First-principles data

- La,Ce-codoped polar orthorhombic (Pca2_1) ZrO2 with La on 6.25% and Ce on 3.12% of the cation sites and compensating vacancies on 1.56% of the O sites, at zero stress, single quasirandom Zr29La2CeO63 supercell without domain walls, tensor axes: 1 long axis, 3 along P (P = 0 in fluorite): HSE06 (remark: not checked against measurements) elastic stiffness constant C44 80 GPa, elastic stiffness constant C55 64 GPa, elastic stiffness constant C66 99 GPa